DFT results

When the first transition state in the aqueous cleavage of the Mo-O bond of MoO2(OH)-OMoO2OH (a cluster model of MoO3) by oxalic acid (3 further explicit waters, etchant at 1 mol/L, a path on which the metal first binds the new group; at this point: Mo-O forms) is calculated with ωB97M-V/SMD//B3LYP-D4, the Mo–O(leaving group) Wiberg bond index is 0.70, the net atomic charge of the molybdenum centre from intrinsic atomic orbitals is 1.91 e and the IAO partial charge of the leaving oxygen atom is -0.76 e. We ran r²SCAN+rVV10 on wurtzite Zn0.67Mg0.33O(0001) sandwiched between short-circuited B-terminated TiB2(0001) electrodes (8 cation layers, chemically ordered alloy with zigzag chains of the minority cation, AlB2-structured TiB2 strained to fit the film, sharp single-domain model, layers numbered in the direction of the polarization) (remark: not checked against measurements; the electrode is strained by up to 7.3%; an electrode reconstructed) and found that its local cation–anion polar displacement normal to the interface at cation plane 1 is 0.61 Å, its local cation–anion polar displacement normal to the interface at cation plane 2 is 0.66 Å, its local cation–anion polar displacement normal to the interface at cation plane 3 is 0.66 Å, its local cation–anion polar displacement normal to the interface at cation plane 4 is 0.66 Å, its local cation–anion polar displacement normal to the interface at cation plane 5 is 0.66 Å and its local cation–anion polar displacement normal to the interface at cation plane 6 is 0.66 Å. We ran DD-PBE0 on HSE06 geometries on the F_O–Y_Hf complex in hafnium dioxide [Pca21] (S = 1/2 center of charge +1 and roughly C1 symmetry, on the O site coordinated by 3 Hf at 2.10 Å on average) (remark: the electron may be partly the host's own) and found that its total fluorine spin population is 0.00 electrons, its total hafnium spin population is -0.03 electrons, its total oxygen spin population is 1.04 electrons and its total yttrium spin population is 0.00 electrons. We ran PBEsol on HSE06 geometries on the Hf_La–Hf_La complex in A-lanthanum(III) oxide (charge +1, spin 1/2, about C1 symmetry, nucleus: Hf with 6 O at 2.10 to 2.15 Å, part of the defect, 3.96 Å from the atom with the most spin) (remark: this charge is never the stable one) and found that its atomic spin population (Voronoi partitioning) is 0.005 electrons. When an O atom (bonded to 2 In and 1 Ga at 1.81 to 2.17 Å) in amorphous In-Ga oxide (In:Ga = 2:1) (defect-free, quenched sample 6) is calculated with r²SCAN with semicore states (remark: such values missed their lab check; a learned potential made the glass), the C_Q (e²qQ/h) of ¹⁷O is 5.99 MHz. When the reaction AlH(CH3)2* → AlH(CH3)* + CH3* on Al-terminated γ-TiAl(110) precovered with 4.4 N(CH3)2 per nm² (1.37 nm² cell) is calculated with harmonic transition-state theory on RPBE//rev-vdW-DF2 (remark: the layer rearranges into a higher form than its reference, and a lower one may exist; an adsorbed state may be short-lived; only an estimate, as no saddle converged; further bonds break past the saddle; the reactant is unbound in this method, so this means little), the 200 °C forward rate constant, log10(k/s⁻¹) is 6.4, the 300 °C forward rate constant, log10(k/s⁻¹) is 7.4 and the 400 °C forward rate constant, log10(k/s⁻¹) is 8.1. We ran RPBE on an Cl atom replacing Mo at the coincident-lattice interface between tetragonal MoSi2(110) and the (001) face of TiN (interfacial solute density of one atom per 1.06 nm², 6:12 surface cells in coincidence at 1.7°, TiN side strained by 2.7% and -3.8%) (remark: the same calculation in r2SCAN missed its lab check; an idealized interface, with no sites tried inside the TiN; a lower, rearranged form on a fracture surface isn't counted) and found that its effect of solute on work of separation, per solute atom, Rice-Wang (positive = cohesion-enhancing, negative = embrittling), TiN-side fracture surface carrying the solute is -2.83 eV. We ran ωB97M-V/C-PCM//B3LYP-D4 on the aqueous oxidation of the Ge-H bond of GeH(SiH3)2-H (a cluster model of SiGe) by H2SO5 (3 further explicit waters, etchant at 1 mol/L, its parts already together, one-step oxidation) (remark: this method missed its lab check) and found that its ΔG of the reactant complex vs. separated reactants (25 °C) is 35.5 kJ mol⁻¹ and its relative free energy of the product complex (PC) at 25 °C, with the sum of the isolated reactants set to zero is -348.4 kJ mol⁻¹. When the band of the Si-O stretch of OH bonded to Si (the lower in wavenumber of 2 such; 2 modes per cell) at the reacting site after the step O-H* + SiMe3(OMe) → O-SiMe2(OMe)* + CH4 on amorphous SiO2 with 4.1 OH per nm² (1.5 nm² cell) is calculated with rev-vdW-DF2 (remark: such values missed their lab check in r2SCAN+rVV10; one small patch, and a learned potential made the glass; the product may have lower forms), the intensity-weighted harmonic frequency ΣI_iω_i/ΣI_i is 924 cm⁻¹. We ran LAK with a full core hole on r²SCAN geometries on an O atom (neighbours Ga at 1.86 Å (which has 4 O), Ga at 1.88 Å (4 O), Zn at 2.04 Å (4 O); 3.5 Å from the defect) at an O vacancy (charge 0; the missing O was bonded to 2 Ga and 1 Zn; nearest metals Ga at 1.2 Å, Ga at 1.7 Å, Zn at 2.7 Å, Ga at 3.1 Å and Zn at 3.3 Å) in amorphous Ga-Zn mixed oxide with a molar Ga-to-Zn ratio of 1:1 (1 eV smearing, energy calibration from the experimental ZnO peak position) (remark: such values missed their lab check; a learned potential made the glass) and found that its O K-edge XANES onset energy at σ = 0.25 Mb is 532.68 eV, its absorption-weighted mean photon energy ⟨E⟩ at the O K edge from 528 to 548 eV is 538.33 eV, its oxygen K-edge absorption peak energy (1st of 2 peaks) is 534.7 eV and its position of the 2nd of 2 oxygen K-edge absorption peaks is 540.9 eV. When an H atom (neighbours Ga at 1.67 Å (which has 4 O), Ga at 1.82 Å (4 O); nearest O at 2.35 and 2.46 Å) at an O vacancy with two H 3.9 and 4.1 Å away (charge 0; as two H on metals; the missing O was bonded to 3 Ga; the metals nearest to the vacant site are Ga at 2.1 Å, Ga at 2.1 Å, Ga at 2.8 Å, Ga at 2.9 Å and Ga at 2.9 Å) in amorphous In-Ga mixed oxide with a molar In-to-Ga ratio of 1:5 is calculated with LAK on r²SCAN geometries (remark: such values missed their lab check, which had only other elements; a learned potential made the glass; includes a lasting rearrangement of the glass), the nuclear quadrupole coupling constant C_Q of ²H is 0.051 MHz and the EFG asymmetry parameter η is 0.69. When a w-GaN(0001) capacitor with IrO2-terminated SrIrO3(001) electrodes under short-circuit boundary conditions (8 cation planes, cubic perovskite SrIrO3 electrodes strained to the film, single domain) is calculated with RPBE on r²SCAN+rVV10 geometries (remark: the same calculation in HSE06 missed its lab check; an electrode reconstructed; an interface reacted; sensitive to spin; in GaN, electron barriers came out too high and hole barriers too low), the electron barrier Φe at the interface with negative bound polarization charge is 1.03 eV, the electron Schottky barrier height with polarization pointing toward the interface is 0.86 eV, the Φp (P pointing away from the interface) is 0.99 eV and the hole Schottky barrier height with polarization pointing toward the interface is 1.16 eV.